Calculated properties

## bare Mo(110) surface, reaction MoCl5 → MoCl4* + Cl* at a full inhibitor layer of 1,3-diisopropylimidazol-2-ylidene (bound by IiPr → C9H15N2* + ½ H2; 2.0 per nm²), 1.54 nm² cell
optB88-vdW//r2SCAN+rVV10 results
remark: not checked against measurements; the reference layer relaxed to a lower form
reaction energy (from the separated reactants to the adsorbed products): -2.28 eV

## amorphous HfO2 with 6.7 OH per nm², reaction [C7H17NO2Si]H* + Hf(NMe2)4 → [C7H17NO2Si]Hf(NMe2)3* + HNMe2 (Hf(NMe2)4 = tetrakis(dimethylamido)hafnium) at a full inhibitor layer of (3-aminopropyl)triethoxysilane (bound by APTES + H* → SiC7H18NO2* + C2H6O; 1.7 per nm²), less one molecule per cell,, 1.19 nm² cell, gas at 10 Pa
transition-state theory on ωB97M-V//r2SCAN+rVV10 results
remark: not checked against measurements; one patch of a glass that a learned potential made; the reference layer relaxed to a lower form; with estimated vibrations
log10 of the rate constant of the reaction from the adsorbed state in s⁻¹ (250 °C): -4.7